First-principles data

crystal  symmetry  case  method  result
orthorhombic Ta3NbW2Cu2  Pmm2, no. 25  -  HISS+SOC  density of states within about 0.2 eV of the Fermi energy 0.636 states/eV per atom
trigonal La3In2Ga  P-3m1, no. 164  -  r²SCAN  density of states within about 0.2 eV of the Fermi energy 0.457 states/eV per atom; isotropically averaged Drude plasma energy 3.276 eV; in-plane Drude plasma frequency 3.261 eV; intraband plasma frequency ωp (E ∥ c) 3.305 eV; (ρλ)_avg over directions 29.98 10⁻¹⁶ Ω m²; bulk resistivity × MFP, basal plane 30.02 10⁻¹⁶ Ω m²
orthorhombic CoTeI  Pmmn, no. 59  ε_[100] = +2.4%, uniaxial  rVV10  density of states within about 0.2 eV of the Fermi energy 0.505 states/eV per atom; strain energy per atom 4.876 meV atom⁻¹; σ_uniaxial (tensile > 0) 2.379 GPa
C16 Zr2Ni  I4/mcm, no. 140  +2.25% strain along the [110] axis, no transverse cell relaxation  v2-sregTM  density of states within about 0.2 eV of the Fermi energy 1.077 states/eV per atom